DFT (r2SCAN) gives MgZn2S3 (Imm2, No. 44) a second-order elastic constant C44 of 41.3 GPa, a second-order elastic constant C55 of 40.5 GPa and a second-order elastic constant C66 of 16.7 GPa.
r²SCAN+rVV10 gives RbCeZnSe3 (Cmcm) a ΔE_f of -1.61 eV per atom.
DFT (r2SCAN) predicts that the 151Eu Mössbauer effect in Ce3EuO4Cl4 (Pmm2, No. 25) has a Eu isomer shift relative to EuF3 of -7.0 mm/s.
DFT (r2SCAN) gives MgPt3 (Cmmm, No. 65) a mean imaginary part of the interband dielectric function from 800 to 2500 nm of 35.
DFT (r2SCAN) gives orthorhombic-I zirconium oxide (Pbca, No. 61) a zirconium 4d occupation number per atom of 1.7, a centre of gravity of the occupied Zr 4d states with respect to the top of the valence band of -3.35 eV, an oxygen 2p occupation number per atom of 4.9 and a centre of gravity of the occupied O 2p states with respect to the top of the valence band of -2.35 eV.
r²SCAN+rVV10 gives Na2TlAsS4 (Pmn21) a formation energy relative to the convex hull of 36 meV per atom, a cohesive energy of the solid of 3.21 eV per atom, a volumetric mass density of 3.80 g/cm3 and a SOC-corrected formation energy of -0.691 eV per atom.
r²SCAN + SOC predicts that Rb2Zn3PtF12 (R-3m, No. 166) has a spin splitting of the valence band of 0.00 meV, a spin-splitting coefficient α_VB of 0.00 eV Å, a spin splitting of the conduction band of 0.00 meV and a linear spin-splitting coefficient of the conduction band of 0.00 eV Å.
DFT (r2SCAN) predicts that PdPt2Sn6 (P-3m1, No. 164) has an unscreened Drude plasma energy of 5.73 eV, a minimum unscreened plasma energy over polarizations of 5.41 eV, an energy of the lowest plasmon mode of 13.73 eV, an absorptance averaged over the solar spectrum in the opaque limit of 36 %, a T_vis of a 10 nm film of 16 % and a width of the hyperbolic frequency range of 0.00 eV.
DFT (r2SCAN) predicts that Au4In3Sb (Pmm2, No. 25) has a mean atomic volume of 21.6 Å³/atom.
r²SCAN+rVV10 predicts that Na3NpTi2Te6 (C2/m, No. 12) has a Fermi-level density of states g(E_F) in the presence of SOC of 0.13 per eV per atom.
DFT (r2SCAN) gives BaPd4In2Sn (R-3m, No. 166) an imaginary part of the interband dielectric function at 0.5 eV of 60, an imaginary part of the interband dielectric function at 0.75 eV of 27, an imaginary part of the interband dielectric function at 1 eV of 20, an imaginary part of the interband dielectric function at 1.25 eV of 18, an imaginary part of the interband dielectric function at 1.5 eV of 13 and an imaginary part of the interband dielectric function at 2 eV of 9.0.
r²SCAN + SOC predicts that BaBiF7 (Pa-3, No. 205) has a spin splitting of the valence band of 0.00 meV, a spin-splitting coefficient α_VB of 0.00 eV Å, a spin splitting of the conduction band of 0.00 meV and a linear spin-splitting coefficient of the conduction band of 0.00 eV Å.
DFT (r2SCAN) gives TiCoRhCu (Pmmm, No. 47) a magnetisation μ_0M of 0.19 T and a DOS spin polarization at E_F of -82 %.
r²SCAN+U gives Ca2Fe3O8 (P-1, No. 2) a second-order elastic constant C44 of 30.3 GPa, a second-order elastic constant C55 of 51.9 GPa, a second-order elastic constant C66 of 68.4 GPa, a second-order elastic constant C14 of 4.0 GPa, a second-order elastic constant C15 of -14.7 GPa and a second-order elastic constant C16 of 5.4 GPa.
DFT (r2SCAN) gives CaLaNi4Ge4 (P4/mmm, No. 123) a principal EFG component V_zz at the Ca site of -1.00 ×10²¹ V/m², a η of the EFG at Ca of 0.00, a size of the Ca NMR quadrupolar coupling C_Q of 0.989 MHz, a highest NQR transition frequency for Ca of 0.212 MHz, a principal EFG component V_zz at the La site of -0.75 ×10²¹ V/m² and a η of the EFG at La of 0.00.
DFT (r2SCAN) gives Y2IrGe2 (C2/m, No. 12) an unscreened Drude plasma energy of 2.91 eV, a minimum unscreened plasma energy over polarizations of 2.40 eV, an energy of the lowest plasmon mode of 16.26 eV, an absorptance averaged over the solar spectrum in the opaque limit of 52 %, a T_vis of a 10 nm film of 29 % and a width of the hyperbolic frequency range of 0.00 eV.
DFT (r2SCAN) predicts that Sr2PtSbO6 (C2/m, No. 12) has a valence-band separation E_v1 − E_v2 within the VBM spin channel of 0.00 eV.
DFT (r2SCAN) predicts that WPd2Cu (P4/mmm, No. 123) has an imaginary part of the interband dielectric function at 0.5 eV of 68, an imaginary part of the interband dielectric function at 0.75 eV of 54, an imaginary part of the interband dielectric function at 1 eV of 41, an imaginary part of the interband dielectric function at 1.25 eV of 32, an imaginary part of the interband dielectric function at 1.5 eV of 30 and an imaginary part of the interband dielectric function at 2 eV of 27.
r²SCAN+rVV10 predicts that Na2ThGeSe4 (P2/m, No. 10) has a ΔE_f of -1.33 eV per atom.
r²SCAN+U predicts that MnGeTeO6 (P312, No. 149) has a mean Bader atomic volume of manganese of 10.5 Å^3, a mean Bader atomic volume of germanium of 6.1 Å^3, a mean Bader atomic volume of tellurium of 8.5 Å^3 and a mean Bader atomic volume of oxygen of 12.9 Å^3.
DFT (r2SCAN) gives Sc6Ir5Ga (Immm, No. 71) a gallium 4p occupation number per atom of 2.6 and an E_F-referenced center of mass of the occupied Ga 4p partial DOS of -2.85 eV.
DFT (r2SCAN) gives PbNp2O8 (C2/m, No. 12) a mean Bader atomic volume of lead of 23.2 Å^3, a mean Bader atomic volume of neptunium of 13.8 Å^3 and a mean Bader atomic volume of oxygen of 15.6 Å^3.
r²SCAN+rVV10 predicts that La2InBi4 (P-4m2) has an imaginary part of the interband dielectric function at 3 eV of 17 and an imaginary part of the interband dielectric function at 5 eV of 7.3.
DFT (r2SCAN) predicts that Zr2NiGa3 (Cm) has a gallium 4p occupation number per atom of 2.4 and an E_F-referenced center of mass of the occupied Ga 4p partial DOS of -3.13 eV.
DFT (r2SCAN) predicts that Sc2Ir5B2P (P4/mbm) has a principal EFG component V_zz at the Sc site of 2.86 ×10²¹ V/m², a η of the EFG at Sc of 0.07, a size of the Sc NMR quadrupolar coupling C_Q of 15.2 MHz, a highest NQR transition frequency for Sc of 3.26 MHz, a principal EFG component V_zz at the B site of -0.49 ×10²¹ V/m² and a η of the EFG at B of 0.29.
DFT (r2SCAN) gives Sr2SnO(PO4)2 (C2/c) a second-order elastic constant C46 of 3.3 GPa.
r²SCAN+U+rVV10 predicts that Rb2WI6 (I4/m, No. 87) has a minimum tungsten–iodine bond distance d_min of 2.76 Å and a minimum rubidium–iodine bond distance d_min of 3.75 Å.
r²SCAN+rVV10 gives Al3Te3I (Pnma, No. 62) a compression modulus of 17 GPa.
DFT (r2SCAN) predicts that CaScSn (P4/nmm) has a principal EFG component V_zz at the Ca site of -0.79 ×10²¹ V/m², a η of the EFG at Ca of 0.00, a size of the Ca NMR quadrupolar coupling C_Q of 0.782 MHz, a highest NQR transition frequency for Ca of 0.168 MHz, a principal EFG component V_zz at the Sc site of 0.79 ×10²¹ V/m² and a η of the EFG at Sc of 0.00.
DFT (r2SCAN) gives Ni2PdZn3 (P4/mmm, No. 123) a DOS(E_F) of 0.31 per eV per atom.
DFT (r2SCAN) gives Sr3LaB24 (Cmmm, No. 65) an average Bader charge of Sr of 1.52 e, an average Bader charge of La of 1.86 e and an average Bader charge of B of -0.27 e.
r²SCAN+rVV10 predicts that Rb3KTe2 (P-4m2, No. 115) has a formation energy relative to the convex hull of 23 meV per atom, a cohesive energy of the solid of 2.59 eV per atom, a volumetric mass density of 3.09 g/cm3 and a SOC-corrected formation energy of -1.184 eV per atom.